DFT results

r2SCAN meta-GGA predicts that orthorhombic TiTaIrNi₅ in Pmm2, No. 25 (-1.5% biaxial strain in the (010) plane, other dimensions held) has a mean in-plane stress, positive in tension of -8.965 GPa.

Measurements on unstrained W5Si3 (I4/mcm) find a band gap of 0 eV (a metal, no gap). DFT (PBEsol) predicts that tetragonal pentatungsten trisilicide (-0.8% biaxial strain in the (110) plane) has a computed band gap of 0.00 eV.

r2SCAN meta-GGA gives trigonal Ce₂HfO₆ in P3̄m1, No. 164 (-3% uniaxial strain along [0001], other dimensions held) a mean distance to the nearest neighbour of 2.213 Å, a shortest distance from O to its first shell of neighbours of 2.077 Å and a longest distance from O to its first shell of neighbours of 2.680 Å.

PET-OMAD-S (machine-learned potential) predicts that rhombohedral Cd₄BeSTe₄ in R3m, No. 160 has a shear modulus (Hill average) of 16.28 GPa, a Young's modulus (Hill average) of 43.67 GPa, an elastic constant C11 of 67.33 GPa, an elastic constant C12 of 32.71 GPa, an elastic constant C13 of 31.94 GPa and an elastic constant C33 of 86.93 GPa.

DFT (PBEsol) predicts that tetragonal Mg₈S₃Se₄Te in P4/mmm, No. 123 has an electron effective mass of 0.35 electron masses.

HSE06 hybrid DFT predicts that Hf3Ta3In2 in I4mm has a density of states within about 0.2 eV of the Fermi level of 0.512 states/eV per atom.

r2SCAN meta-GGA gives tetragonal SnSi₃ in P4̄m2, No. 115 (on the lattice of GeSi3) a density of states within about 0.2 eV of the Fermi level of 0.030 states/eV per atom.

r2SCAN+rVV10+SOC predicts that LiSc2BiO6 in R3 (-1.5% biaxial strain in the (0001) plane) has a volume of 11.6 Å³ per atom.